DFT results

[rev-vdW-DF2] PbSnO2 (No. 99), biaxially strained by +2.4% in the (001) plane (remark: without LO-TO splitting): highest phonon wavenumber at q = 0 (without LO–TO splitting) = 386 cm-1
[HSE06] TiS2, free-standing 2D crystal: calculated direct band gap = 1.175 eV
[PBEsol] GaB2As3 (P3m1), on the lattice of AlB2As3: shear modulus (VRH average) = 70.48 GPa, polycrystalline Young's modulus (Hill) = 171.3 GPa, single-crystal elastic constant C11 = 192.8 GPa, single-crystal elastic constant C12 = 44.23 GPa, single-crystal elastic constant C13 = 47.45 GPa, single-crystal elastic constant C33 = 243.6 GPa
[MACE-MPA-0 (machine-learned potential)] BaSnZr2O6 (No. 123): volume per atom = 15 Å³/atom
[MACE-MPA-0 (machine-learned potential)] Sc4CuAgAl2 (No. 123), biaxially strained by -2% in the (001) plane: volume per atom = 19 Å³/atom
[rev-vdW-DF2] Si3H (No. 164), biaxially strained by +1% in the (0001) plane (remark: without LO-TO splitting): highest phonon wavenumber at q = 0 (without LO–TO splitting) = 2110 cm-1
[rigid-ion Morse (force field)] ordered Ba0.5Sr0.5ZrO3 (No. 25) (remark: doubtful; without LO-TO splitting): highest phonon wavenumber at q = 0 (without LO–TO splitting) = 871 cm-1
[PBEsol] TiNiSi4 (No. 166): formation energy from the elements = -0.4 eV per atom
[PBEsol] ordered Sn0.4Si0.6 (No. 8): N(E) within ~0.2 eV of E_F = 0.071 states/eV per atom
[PET-MAD-S 1.6+D3(BJ) (machine-learned potential)] BaMoS4 (I41/a), -3% uniaxial strain along [001], other dimensions held: E_strain = 4.409 meV/atom, uniaxial normal stress (compression negative) = -1.774 GPa
[PET-OMat-S (machine-learned potential)] HfZrCr3N5 (Imm2): volume per atom = 10 Å³/atom
[PBE+D3(BJ)] ordered InTe0.5Se0.25S0.25 (No. 156) (remark: without LO-TO splitting): highest phonon wavenumber at q = 0 (without LO–TO splitting) = 227 cm-1
[r2SCAN] LiBiHf2O6 (No. 123): formation energy from the elements = -2.7 eV per atom
[PBE+U] CdCo2As2O8 (Fddd): magnetic moment per atom = 0.0 μB per atom
[MACE-MPA-0 (machine-learned potential)] W2TeO9 (No. 65): bulk modulus B = 149 GPa
[LDA] WPdGe2 (No. 4): N(E) within ~0.2 eV of E_F = 0.310 states/eV per atom